{"compound": "diamond-cubic Ge", "space_group": "Fd-3m", "system": "(001) surface, 10.0 Å film, hydrogen-capped", "method": "GGA-PBE", "E_vac − E_CBM [eV]": 3.58}
{"compound": "InGa3Se4", "space_group": "P3m1", "system": "neutral Se vacancy (site 2 of 4), 32-atom cell", "method": "HSE06@PBE", "remark": "doubtful", "computed largest energy gap near the Fermi level [eV]": 0.614}
{"compound": "O1-NiO2", "space_group": "P-3m1", "system": "sheet, 1 layer", "method": "DFT-LDA", "E_vac − E_CBM [eV]": 7.20}
{"compound": "trigonal magnesium cadmium zinc oxide MgCd2ZnO4", "space_group": "No. 156", "method": "MACE-MPA-0 (machine-learned potential)", "remark": "without LO-TO splitting", "top zone-centre optical mode [1/cm]": 541}
{"compound": "trigonal titanium tin selenide TiSnSe4", "space_group": "No. 164", "system": "neutral missing tin atom (v_Sn), 24 atoms/cell", "method": "PBE+D3(BJ)", "avg. 1NN radial relaxation around the defect (+ outward, − inward) [angstrom]": -0.087, "max. displacement of host atoms [angstrom]": 0.095}
{"compound": "epsilon-titanium dihydride", "space_group": "No. 139", "system": "(101) facet, 7.6 Å thick", "method": "LDA (VWN)", "remark": "doubtful: it includes the strain energy of another functional's geometry", "surface energy γ [J/m2]": 1.74}
{"compound": "monoclinic hafnium zirconium selenide HfZrSe4", "space_group": "No. 11", "system": "(010) facet, 7.9 Å thick", "method": "PET-MAD-S 1.6+D3(BJ) (machine-learned potential)", "surface energy γ [J/m2]": 0.97}
{"compound": "Sc3BiSe2S4", "system": "sheet", "method": "GGA-PBE", "formation enthalpy [eV atom⁻¹]": -1.42}